Rb3P2Br9 in P-3m1, no. 164 by r2SCAN+rVV10 → principal EFG component Vzz at the P site -1.92 ×10²¹ V/m², ηQ(P) 0.00
VW2Mo in P4/mmm by DFT-r2SCAN → principal EFG component Vzz at the Mo site 0.89 ×10²¹ V/m², ηQ(Mo) 0.00, Mo quadrupolar coupling magnitude 0.473 MHz, position of the highest-frequency peak in the molybdenum NQR spectrum 0.142 MHz
Rb3B12H12I in R-3m, no. 166 by DFT-r2SCAN → principal EFG component Vzz at the Rb site -3.56 ×10²¹ V/m², ηQ(Rb) 0.30, Rb quadrupolar coupling magnitude 11.5 MHz, position of the highest-frequency peak in the rubidium NQR spectrum 5.83 MHz, principal EFG component Vzz at the I site -2.84 ×10²¹ V/m², ηQ(I) 0.00
Tl3Sr2CeSe6 in C2/m by r2SCAN+rVV10 → principal EFG component Vzz at the Sr site 2.32 ×10²¹ V/m², ηQ(Sr) 0.19, Sr quadrupolar coupling magnitude 17.1 MHz, position of the highest-frequency peak in the strontium NQR spectrum 2.85 MHz
Am2BaS4 in Pnma, no. 62 by r2SCAN+rVV10 → principal EFG component Vzz at the Ba site -3.21 ×10²¹ V/m², ηQ(Ba) 0.16, Ba quadrupolar coupling magnitude 18.3 MHz, position of the highest-frequency peak in the barium NQR spectrum 9.19 MHz
PuAc3K4Te8 in R-3m, no. 166 by r2SCAN+rVV10 → principal EFG component Vzz at the Ac site 5.63 ×10²¹ V/m², ηQ(Ac) 0.42
SnNiTeO6 in P-31c, no. 163 by r2SCAN+U → principal EFG component Vzz at the Ni site -0.32 ×10²¹ V/m², ηQ(Ni) 0.00, Ni quadrupolar coupling magnitude 1.27 MHz, position of the highest-frequency peak in the nickel NQR spectrum 0.636 MHz, principal EFG component Vzz at the Sn site 7.97 ×10²¹ V/m², ηQ(Sn) 0.00
Ga2NbTi3 in P4/mmm, no. 123 by DFT-r2SCAN → principal EFG component Vzz at the Nb site 4.58 ×10²¹ V/m², ηQ(Nb) 0.00, Nb quadrupolar coupling magnitude 35.5 MHz, position of the highest-frequency peak in the niobium NQR spectrum 5.91 MHz, principal EFG component Vzz at the Ga site -2.37 ×10²¹ V/m², ηQ(Ga) 0.00
Rh6WZr in P4/mmm, no. 123 by DFT-r2SCAN → principal EFG component Vzz at the Zr site -0.72 ×10²¹ V/m², ηQ(Zr) 0.00, Zr quadrupolar coupling magnitude 3.05 MHz, position of the highest-frequency peak in the zirconium NQR spectrum 0.915 MHz, principal EFG component Vzz at the W site 2.35 ×10²¹ V/m², ηQ(W) 0.00
Sc3YC2Te2 in P3m1, no. 156 by DFT-r2SCAN → principal EFG component Vzz at the Y site 1.76 ×10²¹ V/m², ηQ(Y) 0.00
Zn4HfSc3 in P4/mmm, no. 123 by DFT-r2SCAN → principal EFG component Vzz at the Hf site 6.38 ×10²¹ V/m², ηQ(Hf) 0.00, Hf quadrupolar coupling magnitude 520 MHz, position of the highest-frequency peak in the hafnium NQR spectrum 111 MHz
SrGa2Bi in P21/m by r2SCAN+rVV10 → principal EFG component Vzz at the Sr site 2.97 ×10²¹ V/m², ηQ(Sr) 0.07, Sr quadrupolar coupling magnitude 21.9 MHz, position of the highest-frequency peak in the strontium NQR spectrum 3.64 MHz, principal EFG component Vzz at the Bi site -77.4 ×10²¹ V/m², ηQ(Bi) 0.72
NaTlZrBr6 in P-31c by r2SCAN+rVV10 → principal EFG component Vzz at the Na site 0.137 ×10²¹ V/m², ηQ(Na) 0.00, Na quadrupolar coupling magnitude 0.344 MHz, position of the highest-frequency peak in the sodium NQR spectrum 0.172 MHz, principal EFG component Vzz at the Tl site 0.80 ×10²¹ V/m², ηQ(Tl) 0.00
KAlP2S6 in Fdd2 by r2SCAN+rVV10 → principal EFG component Vzz at the K site -1.27 ×10²¹ V/m², ηQ(K) 0.75, K quadrupolar coupling magnitude 1.84 MHz, position of the highest-frequency peak in the potassium NQR spectrum 1.01 MHz, principal EFG component Vzz at the Al site 0.99 ×10²¹ V/m², ηQ(Al) 0.45
Pd8Sn2As in P4/mmm by DFT-r2SCAN → principal EFG component Vzz at the Sn site -0.77 ×10²¹ V/m², ηQ(Sn) 0.00, principal EFG component Vzz at the As site 0.90 ×10²¹ V/m², ηQ(As) 0.00, As quadrupolar coupling magnitude 6.73 MHz, position of the highest-frequency peak in the arsenic NQR spectrum 3.37 MHz
TiNiB4 in P6/mmm by DFT-r2SCAN → principal EFG component Vzz at the Ti site 3.04 ×10²¹ V/m², ηQ(Ti) 0.00, Ti quadrupolar coupling magnitude 18.1 MHz, position of the highest-frequency peak in the titanium NQR spectrum 3.89 MHz, principal EFG component Vzz at the Ni site 4.21 ×10²¹ V/m², ηQ(Ni) 0.00